First-principles data

CuSnO2, sheet, +0.8% biaxial strain in its plane
functional: PET-OMAD-S (machine-learned potential)
strain energy: 1.483 meV/atom
mean in-plane stress (σxx + σyy)/2 (negative in compression): 0.815 N/m

hexagonal Fe6GaBi (space group P-6m2, hexagonal)
functional: DFT (PBE)
ρ: 9.220 g cm⁻³
mean nearest-neighbor separation: 2.549 angstrom
lattice parameter along the a axis: 5.452 angstrom
c-axis lattice parameter: 4.295 angstrom
average Fe-site bond length (12 nearest neighbors): 2.683 angstrom

monoclinic HZO (space group Pc, monoclinic), (100) biaxial strain, ε = +1.5%
functional: DFT (PBE)
computed direct gap Eg,dir: 4.185 eV

trigonal TiSn2S4Se2 (space group P3m1, trigonal)
functional: PBE+D3(BJ)
ρ: 4.757 g cm⁻³
mean nearest-neighbor separation: 2.559 angstrom
lattice parameter along the a axis: 3.630 angstrom
c-axis lattice parameter: 17.48 angstrom
average Ti-site bond length (6 nearest neighbors): 2.523 angstrom

ScN (space group P63/mmc), +1.5% biaxial strain in the (0001) plane
functional: DFT (PBE)
electron effective mass m*: 0.37 m_0

trigonal InAlNSb (space group P3m1, trigonal)
functional: r2SCAN+SOC
N(E) within ~0.2 eV of EF: 0.164 states/eV per atom

trigonal LaIn2N3 (space group P-3m1, trigonal), P3m1 configuration, 17% heteroatomic pairs
functional: PET-OMAD-S (machine-learned potential)
relative energy vs. the P-3m1 ordering with 33% heteroatomic pairs: 37.43 meV/atom

monoclinic W2SiGe3 (space group Cm, monoclinic)
functional: PET-OMat-S (machine-learned potential)
cell volume per atom: 19 Å^3/atom

MgV6As3P (space group P-6m2)
functional: DFT (PBE)
formation energy from the elements: -0.5 eV atom⁻¹

LuGa3 (space group Pm-3m)
functional: MS2
remark: doubtful
average vF: 7.026 10⁵ m/s

CdCl2, sheet
functional: DFT (PBE)
computed direct gap Eg,dir: 3.901 eV

L10 NiPt (space group P4/mmm)
functional: DFT (PBE)
cell volume per atom: 13 Å^3/atom

hexagonal SiGe (space group P6_3/mmc, hexagonal)
functional: DFT (r2SCAN)
formation energy from the elements: 0.5 eV atom⁻¹

orthorhombic HfZr2N3 (space group Cmcm, orthorhombic), (001) biaxial strain, ε = -1%
functional: DFT (PBEsol)
cell volume per atom: 11 Å^3/atom

hexagonal gallium nitride (space group P6_3/mmc, hexagonal)
functional: DFT (PBE)
energy difference ΔE with respect to the wurtzite phase: 607.8 meV/atom

rhombohedral Zn7S4Se3 (space group R3m, rhombohedral), R3m configuration, 29% heteroatomic pairs
functional: DFT-LDA
cell volume per atom: 20 Å^3/atom